gas-phase dissociative ionization e⁻ + Sc(OH)(OiPr)2 → Sc(OiPr)2⁺ + OH + 2 e⁻; B2GP-PLYP-D3(BJ)//ωB97X-D3(BJ) (remark: not checked against measurements); thermodynamic threshold energy at 0 K: 10.94 eV